Computed values

Formula, System, Functional, Remark, Result
"fluorinated m-HfO₂(1̄11), F areal density 18.3 × 10¹⁴ cm⁻²", "reaction Hf* + 4 F* + 3 CH3COOH(g) → Hf vacancy + HfF(CH3COO)3(g) + 3 HF(g) at a top Hf atom (originally bonded to 6 F; already out on the surface, 6.3 Å from its lattice site), reconstructed surface, 1.31 nm² cell", RPBE//r2SCAN+rVV10, "r2SCAN+rVV10 missed its lab check on which materials etch; the last uptake includes an O atom's return to its site; the surface has many rebuilt forms, and lower ones may exist; the surface is metastable, as it has a lower form", ΔE_rxn per atom removed (overall reaction) 1.84 eV
"oxygen interstitial (O_i) in low-density amorphous InGaZnO₄, density 5.53 g/cc", "at a site where it rests at charge 0 as a peroxide ion, with O bonded to Zn at 2.06 Å, Ga at 2.28 Å, In at 2.38 Å, and O bonded to Zn at 2.01 Å, In at 2.19 Å", DFT (r2SCAN), "a learned potential made the glass; not checked against measurements, and a related check on crystals missed; a single hole may be bound too weakly; one site in one model", charge-state transition level (0/-) under the CBM 0.69 eV; charge-state transition level (-/2-) under the CBM 0.73 eV; charge-state transition level (0/-) referenced to the VBM 0.83 eV; charge-state transition level (-/2-) referenced to the VBM 0.80 eV